Calculated properties

monoclinic Bi₂PdCs₂ (C2/c), Ba-for-Cs substitution (18-fold site), 1 in 12 by rev-vdW-DF2 (remark: doubtful: it includes the strain energy of another functional's geometry) → energy of substitution -0.36 eV
V5S8 (C2/m), Mg substituting for V (site 1 of 3), 1 in 10 by DFT-r2SCAN (remark: doubtful) → energy of substitution 0.00 eV
monoclinic Ti₃Zr₂Si₄ (P2₁/c), Ge-for-Si substitution (next to 1 Si, 5 Ti and 3 Zr), 1 in 16 by r2SCAN+SOC (remark: doubtful: it includes the strain energy of another functional's geometry) → energy of substitution 0.23 eV
stannite HgCu₂GeS₄ (I4̄2m), Pd-for-Hg substitution, 1 in 4 by DFT-PBEsol → energy of substitution 0.30 eV
trigonal In₆N₄PAs (P3m1), C-for-N substitution (site 3 of 4), 1 in 12 by DFT-PBEsol → energy of substitution 2.18 eV
monoclinic AuLaS₂ (C2/m), Sr-for-La substitution, 1 in 9 by DFT-r2SCAN → energy of substitution 2.22 eV
orthorhombic Bi₂OS₂ (Cmc2₁), Sb-for-Bi substitution (3-fold site), 1 in 12 by DFT-PBEsol → energy of substitution 0.22 eV
Ga₂In₂S₃Te₃, P-for-S substitution (site 1 of 3) in a sheet, 1 in 6 by DFT-HSE06 (remark: doubtful: it includes the strain energy of another functional's geometry) → energy of substitution 1.76 eV
Cs3LaI6 (P42/m), K substituting for Cs (next to 2 Cs and 8 I), 1 in 12 by DFT-r2SCAN → energy of substitution 0.36 eV
cubic Al₂NiW (Fm3̄m), Cu-for-Ni substitution, 1 in 8 by DFT (LDA) (remark: doubtful: it includes the strain energy of another functional's geometry) → energy of substitution 0.62 eV
monoclinic CuPdTe₄ (P2/m), P-for-Te substitution (next to 1 Cu and 2 Pd), 1 in 32 by DFT-PBEsol (remark: doubtful: this method may have relaxed the cell to another structure than the given one) → energy of substitution 0.72 eV
monoclinic Hg₃CdMgTe₅ (Cm), P-for-Te substitution (next to 3 Cd and 1 Hg), 1 in 15 by DFT-HSE06 → energy of substitution 1.85 eV
tetragonal GeSe₂ (I4̄2d), C-for-Ge substitution, 1 in 10 by MACE-MPA-0 (machine-learned potential) → energy of substitution 3.20 eV
HfZr3Se6Te2 (P3m1), Br substituting for Se (site 2 of 6), 1 in 18 by r2SCAN+D3(BJ) → energy of substitution 0.09 eV
orthorhombic TiScMgS₄ (Imma), Hf-for-Ti substitution, 1 in 4 by DFT-PBEsol → energy of substitution -0.64 eV
tetragonal PtRhSr₂N (P4/mmm), P-for-N substitution, 1 in 6 by GAM (remark: doubtful: it includes the strain energy of another functional's geometry) → energy of substitution 0.24 eV